Calculated properties

r2SCAN meta-GGA predicts that Ni substituting for Co (6-fold site) in Hf4Co7Ge6 (Im-3m) (1 in 14) has a lattice constant a of 7.791 angstrom, an average distance from the dopant site to its 6 nearest neighbors of 2.500 angstrom and a lattice volume change on a per-atom basis of 0.437 %.
r2SCAN meta-GGA predicts that Zr4TiSn3O16 (Pmm2) has an enthalpy of formation of -2.94 eV atom⁻¹.